Calculated properties

[DD-PBE0] peroxide O-O bond arising from self-trapping of holes (net charge +2) in amorphous In-Ga-Zn-O with [In]:[Ga]:[Zn] = 3:2:1, within a few angstroms of a valence-band-edge oxygen atom, originally with indium neighbors at 2.01, 2.04 and 2.11 Å, Fermi energy at the conduction band edge, with respect to the perfect film (remark: a learned potential made the glass; not checked against measurements, and a related check on crystals missed; one site in one model): E_form, charge state +2 = 3.49 eV
[HSE06 (relaxed in HSE06)] one Cl atom replacing one O atom in a-InGaZnO4 cooled at a rate of 3 K ps⁻¹, threefold O site in the pristine host with Ga at 1.84 Å and In at 2.06 and 2.12 Å, E_F = E_C, ½Cl2 and ½O2 as references (remark: a learned potential made the glass; not checked against measurements; one site in one model): E_form, charge state +1 = 2.40 eV
[RPBE//rev-vdW-DF2] Rh(CF3C(O)CC(CF3)O)(CO)2 on Rh(211) (remark: the same calculation in rev-vdW-DF2 missed its lab check): ΔE_f (vs. Rh(s), CH4(g), H2O(g), HF(g), H2(g)) = 14.32 eV
[optB88-vdW//rev-vdW-DF2] TiI2 adsorbed on N/Ti-terminated TiN(100) (remark: the same calculation in rev-vdW-DF2 missed its lab check): reaction energy of formation from solid titanium, gaseous HI and gaseous H2 = -3.91 eV
[rev-vdW-DF2] CH3CH2CHC surface species on a Mo3Si(110) slab with silicon termination (remark: this method missed its lab check): ΔE_form (ref. CH4(g) and H2(g)) = 3.15 eV
[HSE] interstitial O2 in a-InGaZnO with In:Ga:Zn = 1:3:6, E_F = E_CBM, with respect to O2(g), site bordering a void, geometry at charge 0: spin-triplet O2, both O atoms without metal bonds (remark: a learned potential made the glass; not checked against measurements, and a related check on crystals missed; without dispersion; one site in one model): E_form, charge state 0 = 0.57 eV, E_form, charge state -1 = 0.15 eV, E_form, charge state -2 = -0.42 eV
[RPBE//rev-vdW-DF2] CH2CHC adsorbed on Ni/Si-terminated NiSi(111) (remark: the same calculation in rev-vdW-DF2 missed its lab check): ΔE_form (ref. CH4(g) and H2(g)) = 3.98 eV
[HISS] Cl-for-O substitution in amorphous In-Zn oxide with 1 In to every 2 Zn, O site originally coordinated by two Zn (1.87, 1.89 Å) and one In (2.13 Å), Fermi level at the CBM, referenced to ½Cl2 and ½O2 (remark: a learned potential made the glass; not checked against measurements; one site in one model; includes a lasting rearrangement of the glass): E_form, charge state -1 = 2.43 eV
[HSE06 (relaxed in HSE06)] substitutional nitrogen impurity (N_O) in amorphous In2O3, oxygen position formerly bound to four indium atoms at 2.09, 2.14, 2.21 and 2.27 Å, Fermi level at the bottom of the conduction band, relative to half a molecule each of N2 and O2 (remark: a learned potential made the glass; not checked against measurements, and a related check on crystals missed; one site in one model): E_form, charge state +1 = 5.13 eV, E_form, charge state 0 = 5.17 eV, E_form, charge state -1 = 4.43 eV
[rev-vdW-DF2] Ir–(cyclic C(CHCH3)CHCHCHCH) fragment on the Ir(211) surface (remark: this method missed its lab check): reaction energy of formation from solid iridium, gaseous CH4 and gaseous H2 = 4.42 eV
[optB88-vdW//rev-vdW-DF2] AlHF adsorbed on Al-terminated Al3Ta(110) (remark: the same calculation in rev-vdW-DF2 missed its lab check): formation energy relative to Al(s) and HF(g) = -2.03 eV
[optB88-vdW//rev-vdW-DF2] SiH3 on (CH3)3CN-precovered Mo(110) (2.9 (CH3)3CN/nm²), A = 1.75 nm² (remark: the same calculation in rev-vdW-DF2 missed its lab check on clean surfaces; an adsorbed state may be short-lived): ΔE_form (ref. SiH4(g) and H2(g)) = -1.77 eV
[HSE] O-vacancy defect near the interface of an amorphous HfO2 film on amorphous InGa3Zn2O8, 1.7 Å from interface 2 in a-InGa3Zn2O8, coordinated by 2 Ga, 1 In and 1 Zn, E_F at the a-InGa3Zn2O8 VBM, chemical potential referenced to O2 molecules (remark: one site in one model; not converged with the cell's size; not checked against measurements): E_form(q = +1) = 1.39 eV
[rev-vdW-DF2] atomic H adsorbed on W(110) (remark: this method missed its lab check): formation energy with H2(g) as the reference state = -0.73 eV
[r2SCAN+rVV10//rev-vdW-DF2] atomic H adsorbed on Al/Ni-terminated NiAl(110) precovered with 3.7 (Cp) per nm², A = 1.64 nm² (remark: the same calculation in rev-vdW-DF2 missed its lab check on clean surfaces): formation energy with H2(g) as the reference state = -0.43 eV
[DD-PBE0] O_i in a-In-Ga-Zn-O (In:Ga:Zn = 1:4:1), at a site where it rests at charge 0 as a peroxide ion, with O bonded to Ga at 1.91 Å, Zn at 1.94 Å, and O bonded to Ga at 1.86 Å, In at 2.26 Å, Fermi level at the conduction band minimum, against ½O2 (remark: a learned potential made the glass; not checked against measurements, and a related check on crystals missed; one site in one model): E_form, charge state -2 = -2.44 eV
[optB88-vdW//rev-vdW-DF2] O-precovered Ru(0001) (9.8 O per nm²) with adsorbed CH3CC, A = 1.02 nm² (remark: the same calculation in rev-vdW-DF2 missed its lab check on clean surfaces): ΔE_form (ref. CH4(g) and H2(g)) = 3.43 eV, shift in adsorption energy vs. the clean surface (positive if weaker) = 1.09 eV
[r²SCAN] Si monovacancy near the interface between Si4O5N2 and Si(001), 4-fold Si-coordinated site in Si, 1.8 Å away from interface 2, E_F = E_V(Si), μ from elemental Si (remark: one site in one model; includes a wider rearrangement of the stack; not checked against measurements): E_form(q = 0) = 3.24 eV
[HISS] oxygen vacancy near the interface of (0001)-oriented GaN with Al2O3, GaN(0001)/a-Al2O3, Ga face, interface 1, 3.1 Å into a-Al2O3, site coordinated by 3 Al, Fermi energy at the GaN valence-band edge, vs. O2 molecules (remark: one site in one model; not converged with the cell's size; a lower structure may be missing; not checked against measurements): E_form(q = +2) = 0.27 eV
[r2SCAN+rVV10//rev-vdW-DF2] C2* on Si-terminated PtSi(011) (setting with b < a < c) (remark: the same calculation in rev-vdW-DF2 missed its lab check): ΔE_form (ref. CH4(g) and H2(g)) = 5.33 eV
[optB88-vdW//rev-vdW-DF2] CH3CC adsorbed on Ni(111) (remark: the same calculation in rev-vdW-DF2 missed its lab check): ΔE_form (ref. CH4(g) and H2(g)) = 2.99 eV
[DD-PBE0] peroxide O-O bond arising from self-trapping of holes (net charge +2) in amorphous In-Ga-Zn-O with [In]:[Ga]:[Zn] = 2:1:2, on atoms within a few Å of an O site at the VBM, initially bonded to In (2.02 Å), In (2.08 Å) and Zn (2.14 Å), E_F at the CBM, relative to the defect-free film (remark: a learned potential made the glass; not checked against measurements, and a related check on crystals missed; one site in one model; includes a lasting rearrangement of the glass): E_form, charge state +2 = 3.61 eV
[optB88-vdW//rev-vdW-DF2] adsorbed MoO2(HBr)(NH) on β-phase Mo2N(001) with a mixed Mo–N termination (remark: the same calculation in rev-vdW-DF2 missed its lab check; some starts fell apart, so it may be short-lived): ΔE_f (vs. Mo(s), HBr(g), NH3(g), H2O(g), H2(g)) = -3.13 eV
[rev-vdW-DF2] CH3C(CH2)CH2 adsorbate on Ru/Si-terminated RuSi(110) in the CsCl structure (remark: this method missed its lab check): ΔE_form (ref. CH4(g) and H2(g)) = 2.81 eV
[r²SCAN] substitutional nitrogen impurity (N_O) in amorphous In-Ga-Zn-O of composition In:Ga:Zn = 2:1:3, threefold O site in the pristine host with Zn at 1.89 Å and In at 2.05 and 2.12 Å, E_F = E_C, ½N2 and ½O2 as references (remark: a learned potential made the glass; not checked against measurements, and a related check on crystals missed; a single hole may be bound too weakly; one site in one model): E_form, charge state 0 = 4.59 eV
[r2SCAN+rVV10//rev-vdW-DF2] AlCl2 adsorbed on Al-terminated θ-CuAl2(001) (remark: the same calculation in rev-vdW-DF2 missed its lab check): reaction energy of formation from solid aluminum, gaseous HCl and gaseous H2 = -3.22 eV
[r2SCAN+rVV10//rev-vdW-DF2] Mo(PF3)5 on the Si-precovered (15.7 atoms nm⁻²), Si-terminated tetragonal MoSi2(112) surface, A = 1.65 nm² (remark: the same calculation in rev-vdW-DF2 missed its lab check on clean surfaces; the surface itself rearranges; the layer rearranges into a lower form than its reference; the search may have missed a lower arrangement of the layer; the layer is metastable): formation energy (reference phases: Mo(s), HF(g), PH3(g), H2(g)) = -12.34 eV, shift in adsorption energy vs. the clean surface (positive if weaker) = -0.81 eV
[optB88-vdW//rev-vdW-DF2] SiHN(C(CH3)(NCH(CH3)2))(CH(CH3)2)* on Co/Si-terminated CoSi(100) (remark: the same calculation in rev-vdW-DF2 missed its lab check): formation energy referenced to gas-phase CH4, NH3, SiH4 and H2 = 4.36 eV
[RPBE//rev-vdW-DF2] Mo(CO)4 surface species on a Mo5Si3(110) slab with silicon termination (remark: the same calculation in rev-vdW-DF2 missed its lab check): formation energy (reference phases: Mo(s), CH4(g), H2O(g), H2(g)) = 7.44 eV
[RPBE//rev-vdW-DF2] CH adsorbed on Si-terminated TiSi(210) (axes b < c < a) (remark: the same calculation in rev-vdW-DF2 missed its lab check): ΔE_form (ref. CH4(g) and H2(g)) = 1.60 eV
[r²SCAN] substitutional fluorine impurity (F_O) in amorphous In-Ga-Zn-O of composition In:Ga:Zn = 4:2:3, O site originally coordinated by two Ga (1.89, 1.92 Å) and two In (2.29, 2.30 Å), Fermi level at the CBM, relative to ½F2 and ½O2 (remark: a learned potential made the glass; not checked against measurements; one site in one model): E_form, charge state +1 = -1.02 eV
[RPBE//rev-vdW-DF2] CHC(O)CO_ads on copper (111) (remark: the same calculation in rev-vdW-DF2 missed its lab check): reaction energy to form it from the gases CH4, H2O and H2 = 7.40 eV